an extra He atom in amorphous TiN, in one cell, at the highest saddle of the easiest endless path, with nearby atoms Ti 1.86, Ti 1.91, Ti 2.22, Ti 2.27 Å away, without zero-point energy / RPBE on rescaled r2SCAN geometries (remark: not checked against measurements; for H in metallic glasses such barriers are mostly above the measured ones; a learned potential made the glass) / activation energy of permeation (per atom, from He gas) 3.36 eV / activation energy of diffusion 2.04 eV
additional C atom in a-W64B20N16, one cell, highest saddle on the easiest endless route, nearby W at 1.95, 1.97, 2.04, 2.48 Å, excluding ZPE / RPBE on rescaled r2SCAN geometries (remark: not checked against measurements; for H in metallic glasses such barriers are mostly above the measured ones; a learned potential made the glass) / activation energy of permeation (per atom, from diamond) 2.21 eV